Computed values

| compound | functional | remark | κ$_{AF}$(300 K) [W m⁻¹ K⁻¹] | thermal diffusivity (300 K) [mm²/s] |
|---|---|---|---|---|
| glassy SnO$_{2}$-ZnO-WO$_{3}$ (molar ratio 52:32:16) | r2SCAN+rVV10 | a learned potential made the glass; this method failed its lab check; its conductivities tend to be low | 0.677 | 0.284 |
| amorphous Si91La9 oxide | r2SCAN+rVV10 | a learned potential made the glass; the cells have voids; this method failed its lab check; its conductivities tend to be low | 0.876 | 0.507 |